Computed values

LuCuSn (P63/mmc), r2SCAN structure
functional: PBEsol + Boltzmann transport with a constant relaxation time
remark: the same calculation in r2SCAN missed its lab check on Hall coefficients for a constant mean free path; the mean Hall coefficient's sign depends on the scattering that is assumed
ordinary Hall coefficient R_0 at 295 K in a weak field parallel to a (negative for electron-like carriers): 0.488 ×10⁻¹⁰ m³/C
ordinary Hall resistivity per unit field ρ_H/B at 295 K for weak B along c (negative for electron-like conduction): 2.43 ×10⁻¹⁰ m³/C
ordinary Hall effect (OHE) coefficient averaged over orientations at 295 K (weak field, negative for electrons): 1.13 ×10⁻¹⁰ m³/C